DFT results

r2SCAN+rVV10 gives Mg(BF₄)₂ (No. 1) a formation energy per atom of -3.3 eV per atom. r2SCAN gives LaRh₂Si (No. 63) a formation energy per atom of -1.1 eV per atom.